Calculated properties

Formula & Functional & Remark & Result \\
\hline
Ti2AlN(0001) on top of GdNbO4(110) & r2SCAN+rVV10 & this method failed a lab check: work of separation & work of separation per unit area 1.84 J/m² \\
BaSnO3(110) on top of ZnAl2S4(110) & r2SCAN+rVV10 & - & work of separation per unit area 1.23 J/m²; minimum atom–atom distance between film and substrate 1.73 Å; interfacial dipole -0.898 eV \\
Au(110) on top of ZnWO4(010), coincidence cell 4 & r2SCAN+rVV10 & this method failed a lab check: work of separation & work of separation per unit area 0.663 J/m² \\
Pnma SrCaGe(100) on R-3m CdCl2(0001) & r2SCAN+rVV10 & - & work of separation per unit area 0.376 J/m²; minimum atom–atom distance between film and substrate 2.97 Å; interfacial dipole -1.63 eV \\
Gd2BiO2(103) on top of Au(111) & r2SCAN+rVV10 & - & work of separation per unit area 1.37 J/m²; minimum atom–atom distance between film and substrate 2.60 Å; work function of Gd2BiO2 minus that of Au -1.51 eV \\
NbAs(103) on top of TeO2(110), coincidence cell 3 & r2SCAN+rVV10 & this method failed a lab check: work of separation & work of separation per unit area 0.946 J/m² \\
P42/mnm NiF2(101) on Pbcn AlTaO4(001), fit 3 & r2SCAN+rVV10 & - & work of separation per unit area 2.40 J/m²; minimum atom–atom distance between film and substrate 1.87 Å; interfacial dipole -0.334 eV \\
BaAg5(10-10) on top of TiN(100) & r2SCAN+rVV10 & - & work of separation per unit area 1.14 J/m²; minimum atom–atom distance between film and substrate 2.40 Å; work function of BaAg5 minus that of TiN 1.35 eV \\
Nb3Se4(10-10) on top of Ca(111) & r2SCAN+rVV10 & - & work of separation per unit area 1.60 J/m²; minimum atom–atom distance between film and substrate 2.76 Å; work function of Nb3Se4 minus that of Ca 1.83 eV \\
AgCl(110) on top of CuGaS2(101), coincidence cell 2 & r2SCAN+rVV10 & - & work of separation per unit area 0.811 J/m²; minimum atom–atom distance between film and substrate 2.23 Å; interfacial dipole -0.510 eV \\
Ta2Se(001) on top of TiC(100) & r2SCAN+rVV10 & - & work of separation per unit area 0.563 J/m²; minimum atom–atom distance between film and substrate 3.15 Å; work function of Ta2Se minus that of TiC -0.728 eV \\
Pm-3m ScPt3(110) on P21/m PbTi3O7(100) & r2SCAN+rVV10 & this method failed a lab check: work of separation & work of separation per unit area 1.70 J/m² \\
Fm-3m ScSe(100) on Pbcn CaNb2O6(110) & r2SCAN+rVV10 & this method failed a lab check: work of separation & work of separation per unit area 1.37 J/m² \\
LaBO3(101) on top of ScAlN2(010) [wurtzite (10-10)] & r2SCAN+rVV10 & - & work of separation per unit area 1.73 J/m²; minimum atom–atom distance between film and substrate 2.16 Å; interfacial dipole 0.0536 eV \\
CsAuCl3(112) on top of CuGaS2(110) & r2SCAN+rVV10 & - & work of separation per unit area 0.441 J/m²; minimum atom–atom distance between film and substrate 2.34 Å; interfacial dipole 0.299 eV \\
YB12(110) on top of V2AlC(0001), coincidence cell 2 & r2SCAN+rVV10 & - & work of separation per unit area 5.17 J/m²; minimum atom–atom distance between film and substrate 1.98 Å; work function of YB12 minus that of V2AlC 0.421 eV \\
YAg(110) on top of Zr2Se(100) & r2SCAN+rVV10 & - & work of separation per unit area 1.76 J/m²; minimum atom–atom distance between film and substrate 2.82 Å; work function of YAg minus that of Zr2Se -0.523 eV \\
Sb2Se3(100) on top of Sr2TiO4(001) & r2SCAN+rVV10 & - & work of separation per unit area 0.331 J/m²; minimum atom–atom distance between film and substrate 3.06 Å; interfacial dipole 0.527 eV \\
NaI(100) on top of SrBi2O4(100) & r2SCAN+rVV10 & - & work of separation per unit area 0.249 J/m²; minimum atom–atom distance between film and substrate 2.50 Å; interfacial dipole 0.651 eV \\
Sr(10-10) on top of Lu2Si2O7(110) & r2SCAN+rVV10 & this method failed a lab check: work of separation & work of separation per unit area 0.751 J/m² \\
tetragonal GeO2(110) on top of InGaP2(100) [zincblende (110)] & r2SCAN+rVV10 & - & work of separation per unit area 0.755 J/m²; minimum atom–atom distance between film and substrate 1.69 Å; interfacial dipole 2.03 eV \\
MoSi2(110) on top of LaRu2(111) & r2SCAN+rVV10 & - & work of separation per unit area 3.09 J/m²; minimum atom–atom distance between film and substrate 2.33 Å; work function of MoSi2 minus that of LaRu2 1.43 eV \\
SmSF(001) on top of SrMoO4(001) & r2SCAN+rVV10 & - & work of separation per unit area 1.09 J/m²; minimum atom–atom distance between film and substrate 2.43 Å; interfacial dipole 1.02 eV \\
KO(010) on top of SnO2(110), coincidence cell 2 & r2SCAN+rVV10 & - & work of separation per unit area 0.714 J/m²; minimum atom–atom distance between film and substrate 2.74 Å; interfacial dipole -3.07 eV \\